When Cs2RbNbOF5 [I4mm] (-1% biaxial strain in the (100) plane) is calculated with DFT-PBEsol, the electronic DOS in a window of about ±0.2 eV centered on the Fermi energy is 0.546 states/eV per atom, the energy relative to the unstrained structure is 0.896 meV per atom and the mean biaxial stress (tension positive) is -0.525 GPa.

When CdSnMg2O4 [Pmm2] is calculated with r2SCAN+rVV10, the median optical excitation energy is 4.591 eV.

When V3Mn4Ge [R-3m] is calculated with MACE-MPA-0 (machine-learned potential), the K0 is 238 GPa.

When Ge6SSe4Te [Cm] is calculated with DFT-r2SCAN (remark: doubtful), the electron effective mass m* is 0.22 m_e.

We ran DFT-PBEsol on Sc6CN2 [C2/m] and found that its electronic DOS in a window of about ±0.2 eV centered on the Fermi energy is 0.654 states/eV per atom, its shear modulus (VRH average) is 60.37 GPa, its polycrystalline Young's modulus (Hill) is 150.8 GPa, its Poisson's ratio (Hill) is 0.249, its polycrystalline P-wave velocity is 7.117 km/s and its polycrystalline transverse sound velocity is 4.115 km/s.

When Bi2AlS4Cl [C2/m] is calculated with PET-OMAD-S (machine-learned potential), the heat of formation is -0.74 eV atom⁻¹.

When Ti8Fe6IrRh [I4/mmm] is calculated with r2SCAN+rVV10 (remark: doubtful), the cell volume per atom is 13.4 Å³ per atom.

When NdAs2O4Cl [P4/mmm] is calculated with DFT-PBEsol, the volumetric mass density is 5.829 g/cm3, the mean nearest-neighbor separation is 2.223 Å, the lattice constant a is 3.664 Å, the lattice parameter c is 8.351 Å and the As-site bond length averaged over the 4 nearest neighbours is 2.047 Å.